Task: estimate the r²SCAN-D4//ωB97X-D3(BJ) result for the gas-phase dissociation GaMeBr → GaMe + Br (remark: not checked against measurements).
Answer: BDE at 0 K 2.64 eV

Task: estimate the HSE06 on r²SCAN+rVV10 geometries result for orthorhombic Pca2_1 Hf0.5Zr0.5O2 with Gd and Ga on 3.12% and 3.12% of the cation sites and compensating V_O on 1.56% of the O sites (stress-free, one quasi-random Hf15Zr15GdGaO63 cell, uniform polarization reversal through the tetragonal structure) (remark: 4f levels left out).
Answer: calculated band gap E_g (at the transition state) 5.3 eV

Task: estimate the RPBE//rev-vdW-DF2 result for atomic H adsorbed on Si-terminated CoSi2(111) precovered with 2.0 Co(Cp) per nm² (1.49 nm² cell) (remark: the same calculation in rev-vdW-DF2 missed its lab check on clean surfaces).
Answer: ΔE_f (vs. H2(g)) -0.13 eV

Task: estimate the transition-state theory on HSE06-D3(BJ)//r²SCAN+rVV10 result for the reaction N-Hf(NMe2)3* + N2H4 → N-Hf(NMe2)2(NHNH2)* + HNMe2 (co-reactant's ligand exchange; following N-H* + Hf(NMe2)4 → N-Hf(NMe2)3* + HNMe2; the grafted Hf is bonded to one NH and one NH2 of the surface) on β-Si3N4(0001) with 6.0 NH2 and 6.0 NH per nm² (1.50 nm² cell) (remark: r2SCAN+rVV10 missed its lab check on barriers; a higher saddle may lie on the way).
Answer: log10 of the surface reaction rate constant in s⁻¹, starting from the adsorbed state, at 100 °C -2.1, log10 of the surface reaction rate constant in s⁻¹, starting from the adsorbed state, at 200 °C 1.1, log10 of the surface reaction rate constant in s⁻¹, starting from the adsorbed state, at 300 °C 3.2 and log10 of the surface reaction rate constant in s⁻¹, starting from the adsorbed state, at 400 °C 4.7

Task: estimate the PBEsol result for the band of the skeletal bend at Hf bonded to three N and O (mixed with the motion of the slab's own bonds; Hf-O stretch of O bonded to Ge and Hf; one mode per cell) at the reacting site after the step O-H* + Hf(NEtMe)4 → O-Hf(NEtMe)3* + HNEtMe on fully passivated Ge(100)-2×1 with one OH on each dimer atom along one side of the row and one H on each along the other (1.3 nm² cell) (remark: not checked against measurements; the product may have lower forms; rough, from few k-points).
Answer: infrared intensity per cell, sum of the two in-plane polarizations 18 km/mol

Task: estimate the transition-state theory on HSE06-D3(BJ)//r²SCAN+rVV10 result for the reaction O-H* + SiMe2(C2H4CF3)(NMe2) → O-SiMe2(C2H4CF3)* + HNMe2 (SiMe2(C2H4CF3)(NMe2) = (dimethylamino)dimethyl(3,3,3-trifluoropropyl)silane) on SiOCH model surface of methylated a-SiO2 (2.8 Si-CH3/nm², 1.4 OH/nm²) (1.45 nm² cell, gas at 10 Pa) (remark: not checked against measurements; one patch of a glass that a learned potential made; the slab may have a lower form).
Answer: E_a,des of the gaseous product at 250 °C (Arrhenius) 0.26 eV and log10 k in s⁻¹ for the product desorption step at 250 °C 12.8

Task: estimate the HSE06 result for a substitutional nickel impurity at the gallium site (NiGa) in GaAs (gallium arsenide) (net spin 2 μB at charge -1 and 1 μB at charge -2).
Answer: (-/2-) defect level above the top of the valence band 1.26 eV and (-/2-) defect level below the bottom of the conduction band 0.09 eV
Experimentally, GaAs (F-43m) has a defect level above the valence band of 1.03 eV (for Ni, 202 K, second acceptor level, substitutional, ODLTS photoionization) and a defect level below the conduction band of 0.4 eV (for Ni, 0 K, second acceptor level, substitutional, DLTS).

Task: estimate the r2SCAN result for B4 Al0.75Sc0.25N with 2.08% As occupancy of the anion site (stress-free, one quasi-random Al36Sc12N47As cell, single domain) (remark: not checked against measurements).
Answer: elastic stiffness constant C11 323 GPa, elastic stiffness constant C12 145 GPa, elastic stiffness constant C13 121 GPa, elastic stiffness constant C33 254 GPa and elastic stiffness constant C44 103 GPa

Task: estimate the PBEsol ΔSCF on r²SCAN+rVV10 geometries result for a Si atom (in H4Si2; bonded to 2 H and Si, and to 3 Co of the surface; one of 2 alike) of reacted Si2H6 (split into H4Si2 (on Co) and 2 × H (on Co)) on bare Co(0001) surface (coverage 1.19 per nm²) (remark: its lab check passed, but had no case like this; other products may be lower).
Answer: silicon 2p3/2 electron binding energy below the Fermi level after calibration against a single experimental peak 99.50 eV

Q: What does r²SCAN+rVV10 give for one CH4 molecule in a-C:H with 36 at.% H (modeled as C96H54) (at one cell's lowest site, centred 2.79 Å from the nearest atom of the undisturbed glass, closest contact H to H 2.20 Å, at rest) (remark: the glass is a bond-switching model)?
A: The highest harmonic frequency from the guest-only partial Hessian is 3120 cm-1, the 2nd highest harmonic normal-mode frequency of the gas species with the glass network fixed is 3110 cm-1, the 3rd highest guest harmonic frequency in the frozen-host approximation is 3110 cm-1, the harmonic wavenumber ν̃ of the 4th highest guest mode in a rigid glass matrix is 2990 cm-1, the harmonic wavenumber ν̃ of the 5th highest guest mode in a rigid glass matrix is 1540 cm-1 and the harmonic wavenumber ν̃ of the 6th highest guest mode in a rigid glass matrix is 1530 cm-1.

Q: What does ωB97M-V/SMD//B3LYP-D4 give for the aqueous cleavage of the Si-H bond of Si(GeH3)2F-H (a cluster model of SiGe) by HF2⁻ (3 further explicit waters, etchant at 1 mol/L, associative path) (remark: this method missed its lab check; B3LYP-D4 and ωB97M-V disagree, so the saddle may be misplaced)?
A: The electronic part (gas phase) of the Gibbs activation barrier at 25 °C is -50.6 kJ/mol, the implicit solvation contribution to the free energy barrier at 25 °C is 50.3 kJ/mol, the ZPE contribution to ΔG‡ at 25 °C is 2.1 kJ/mol, the thermal enthalpy correction to ΔG‡ (excluding ZPE) at 25 °C is -0.9 kJ/mol and the −TΔS contribution to ΔG‡ at 25 °C is 58.0 kJ/mol.

Task: estimate the HSE06 on r²SCAN+rVV10 geometries result for layered hexagonal (held flat) ZnO with Mg on 8.33% of the cation sites (stress-free, one quasi-random Zn44Mg4O48 cell) (remark: not checked against measurements).
Answer: valence-band maximum relative to that of the wurtzite phase, aligned at the anions -0.01 eV and E_CBM − E_CBM(wurtzite), aligned at the anions 0.06 eV

Task: estimate the r²SCAN + Boltzmann transport with a constant mean free path result for face-centered cubic La (r2SCAN structure) (remark: this method missed its lab check; the structure isn't fully relaxed; the lattice has imaginary phonons at 295 K in one or more functionals).
Answer: apparent charge-carrier density from the modulus of the mean Hall constant at 295 K 52.3 ×10²² cm⁻³ and Hall mobility per nm of mean free path at 295 K 0.147 cm² V⁻¹ s⁻¹

Task: estimate the ωB97X-D3(BJ) result for gaseous TaCl4(OCH2CF3)⁺ (doublet, rearranged, cation of: tetrachloro(2,2,2-trifluoroethoxo)tantalum).
Answer: ZPVE 1.467 eV

Task: estimate the r2SCAN result for Cu migration by the vacancy mechanism in Mo2N (space group I41/amd) (on Mo's site, paired with a vacancy of Mo) (remark: not checked against measurements; the host's order may not be its lowest; the perfect host can distort, which makes this less sure; may not be converged with the cell's size).
Answer: E_b(solute–vacancy), with E_b > 0 for attraction -0.16 eV

Q: What does scalar-relativistic MP2 give for the isolated neutral V–Ir diatomic system (lowest electronic state found, relative to the separate atoms) (remark: not checked against measurements; lacks spin-orbit coupling, which matters here; far from CCSD(T), as second order isn't enough)?
A: The pair potential V(r) at r = 1.3 Å is 20.50 eV, the pair potential V(r) at r = 1.4 Å is 7.853 eV, the pair potential V(r) at r = 1.5 Å is 0.392 eV and the pair potential V(r) at r = 1.6 Å is -2.999 eV.